rhombohedral Rb3WO3F3 (#146), phosphorus at the oxygen position, substitution level 1/9 | M05-2X | calculated gap between filled and empty levels 3.862 eV | net spin moment of the cell 1 μB | largest spin moment on one atom 0.403 μB